Calculated properties

We ran r2SCAN on defect complex of an oxygen vacancy and an added hydrogen atom near the a-HfO2/a-SiO2 heterointerface (1.2 Å into the amorphous HfO2 from interface 1) (remark: one site in one model; a metastable level in HSE06; the glass itself may hold the carrier; includes a wider rearrangement of the stack; its rebonding leaves an atom further out short of a bond; its depth differs with its charge; the same calculation in HSE06 missed its lab check) and found that its Et − Ev (0/-1), a-HfO2 is 3.72 eV. When an O vacancy in amorphous Ga-Zn oxide (Ga:Zn = 1:2) (Fermi level at the conduction band minimum, against ½O2) is calculated with r2SCAN (remark: a learned potential made the glass; not checked against measurements), the standard deviation over samples of the formation energy at the most stable site, charge +2 is 0.26 eV and the standard deviation over samples of the formation energy at the most stable site, charge 0 is 0.11 eV. We ran rev-vdW-DF2 on r2SCAN+rVV10 geometries on the reaction Si-C + H2 → Si-H + H-C of one molecule with one Si-C bond in Si32C16O48H32 supercell representing OSG (SiCOH) with one CH2 bridge per three oxygen bridges (lowest found in a search over such bonds) (remark: barely checked against measurements; the glass is a bond-switching model; probably about 0.2 eV too low, to judge by coupled cluster on molecules) and found that its transition state energy ETS (referenced to the free gas and pristine glass) is 2.60 eV. We ran PBEsol on C [Fd-3m] (in tension along [211], other stresses relaxed) (remark: the same calculation in r2SCAN missed its lab check) and found that its theoretical tensile strength, taken at the first true-stress peak is 95.7 GPa. We ran ωB97X-D3(BJ) on gaseous CuCp(PH3) (name: (cyclopentadienyl)(phosphine)copper) and found that its energy of zero-point vibrations is 3.032 eV. When delta-Ga (r2SCAN structure) is calculated with PBEsol, the areal ballistic conductance for transport normal to the (0001) plane is 0.752 ×10¹⁵ S/m², the areal ballistic conductance for transport normal to the (10-10) plane is 0.723 ×10¹⁵ S/m², the areal ballistic conductance for transport normal to the (11-20) plane is 0.717 ×10¹⁵ S/m² and the areal ballistic conductance for transport normal to the (10-11) plane is 0.711 ×10¹⁵ S/m². We ran ωB97X-D3(BJ) on gaseous Rh(acac)(NH2)2(CO) (acac: acetylacetonate) and found that its magnitude of the dipole moment is 2.84 D. We ran r2SCAN on r2SCAN+rVV10 geometries on the reaction Si-CH3 + HCl → Si-Cl + CH4 of one molecule with one Si-CH3 bond in hydrogenated amorphous silicon carbonitride (SiCN:H) with 39% H (modelled as Si36N22C28H54) (at one 1.87 Å bond picked for a low transition state, with the attacked Si bonded to 1 N and 3 C, and the leaving C to 3 H and 1 Si at angles of 111°, 111° and 112° to the bond) (remark: the same calculation in r2SCAN+rVV10 missed its lab check on reaction energies; the glass is a bond-switching model) and found that its ΔEr (free gas + empty glass → reacted glass + free gaseous byproduct, < 0 if favorable) is -1.33 eV.